At the optB88-vdW on rev-vdW-DF2 geometries level, an ordered monolayer of the carboxylic acid C12H22O2 (R-COOH → RCOO* + H*, R = undec-10-enyl, H* on a surface anion) on unmodified GaN (101̄0) surface (molecules packed at 3.04 per nm², 1 to a cell) (remark: this kind of calculation missed its lab check; such changes were mostly too negative) shows a coating-induced vacuum level shift without band bending of -1.12 eV.

According to BEEF-vdW on rev-vdW-DF2 geometries, an ordered monolayer of the carboxylic acid C7HF5O2 (R-COOH → RCOO* + H*, R = pentafluorophenyl, H* on a surface anion) on clean monoclinic WO₃(001) (molecules packed at 1.84 per nm², 1 to a cell) (remark: this kind of calculation missed its lab check; such changes were mostly too negative; protons moved, so the layer isn't quite the equation's product) has a coating-induced vacuum level shift without band bending of -0.79 eV.

At the r²SCAN+rVV10 on rev-vdW-DF2 geometries level, an ordered monolayer of the alcohol C8H18O (R-OH → RO* + H*, R = octyl, H* on a surface anion) on unmodified MgO (100) surface (molecules packed at 3.79 per nm², 1 to a cell) (remark: this kind of calculation missed its lab check; such changes were mostly too negative; protons moved, so the layer isn't quite the equation's product) shows a coating-induced vacuum level shift without band bending of -0.46 eV.

At the r²SCAN+rVV10 on rev-vdW-DF2 geometries level, an ordered monolayer of the sulfonic acid C8H18O3S (R-SO3H → RSO3* + ½ H2, R = octyl) on adsorbate-free Ag(111) surface (molecules packed at 4.63 per nm², 1 to a cell) (remark: this kind of calculation missed its lab check; such changes were mostly too negative) shows a work function difference (coated minus uncoated) of -1.00 eV.

At the rev-vdW-DF2 level, an ordered monolayer of the phosphonic acid C6H7O3P (R-PO(OH)2 → RPO3H* + ½ H2, R = phenyl) on bare Nb(110) (4.34 molecules per nm², 2 per cell) (remark: this kind of calculation missed its lab check; such changes were mostly too negative) shows a work function difference (coated minus uncoated) of -2.47 eV.

At the r²SCAN+rVV10 on rev-vdW-DF2 geometries level, an ordered monolayer of the amine C4H11N (R-NH2 → RNH2*, R = butyl) on α-Al₂O₃ (surface orientation (11̄02), no adsorbates) (molecules packed at 4.11 per nm², 1 to a cell) (remark: this kind of calculation missed its lab check; such changes were mostly too negative) shows a coating-induced vacuum level shift without band bending of -2.23 eV.

At the BEEF-vdW on rev-vdW-DF2 geometries level, an ordered monolayer of the phosphonic acid C8H19O3P (R-PO(OH)2 → RPO3H* + ½ H2, R = octyl) on bare θ-TaN(0001), ending in Ta (3.84 molecules per nm², 2 per cell) (remark: this kind of calculation missed its lab check; such changes were mostly too negative; a head's P has sunk onto the metal, so it's no plain phosphonate; a packing that reacted further is lower, so the layer may not last; a proton has passed between the heads, so the equation gives their average form) shows a work function difference (coated minus uncoated) of -2.03 eV.

According to optB88-vdW on rev-vdW-DF2 geometries, an ordered monolayer of the thiol C10H5F17S (R-SH → RS* + ½ H2, R = 1H,1H,2H,2H-perfluorodecyl) on bare Rh(111) (2.68 molecules per nm², 1 per cell) (remark: this kind of calculation missed its lab check; such changes were mostly too negative; noisy by about 0.05 eV) has a work function difference (coated minus uncoated) of -0.19 eV.

According to rev-vdW-DF2, an ordered monolayer of the phosphonic acid C11H26NO3P (R-PO(OH)2 → RPO3H* + H*, R = 11-aminoundecyl, H* on a surface anion) on clean monoclinic ZrO₂(1̄11) (molecules packed at 4.51 per nm², 2 to a cell) (remark: this kind of calculation missed its lab check; such changes were mostly too negative; a proton has passed between the heads, so the equation gives their average form) has a coating-induced vacuum level shift without band bending of -1.21 eV.

According to r²SCAN+rVV10 on rev-vdW-DF2 geometries, an ordered monolayer of the phosphonic acid C2H7O3P (R-PO(OH)2 → RPO3H* + H*, R = ethyl, H* on a surface anion) on adsorbate-free rutile-type SnO₂(110) (molecules packed at 3.11 per nm², 2 to a cell) (remark: this kind of calculation missed its lab check; sensitive to the slab's thickness; such changes were mostly too negative; a proton has passed between the heads, so the equation gives their average form) has a coating-induced vacuum level shift without band bending of -1.60 eV.

According to optB88-vdW on rev-vdW-DF2 geometries, an ordered monolayer of the carboxylic acid C3H6O2 (R-COOH → RCOO* + H*, R = ethyl, H* on a surface anion) on wurtzite ZnO, clean (101̄0) surface (molecules packed at 3.98 per nm², 2 to a cell) (remark: this kind of calculation missed its lab check; such changes were mostly too negative) has a coating-induced vacuum level shift without band bending of -0.65 eV.

According to optB88-vdW on rev-vdW-DF2 geometries, an ordered monolayer of the phosphonic acid C6H7O3P (R-PO(OH)2 → RPO3H* + ½ H2, R = phenyl) on unmodified TiC (100) surface (molecules packed at 3.06 per nm², 2 to a cell) (remark: this kind of calculation missed its lab check; such changes were mostly too negative; noisy by about 0.05 eV) has a work function difference (coated minus uncoated) of -0.37 eV.